DFT results

Compound, Symmetry, System, Method, Harmonic average of the effective mass of holes over crystal directions [m_e]
ordered Ge0.25Si0.75O2, "P2/m, #10", under uniaxial strain of -2.4% in the [100] direction, GLLB-SC, 1.381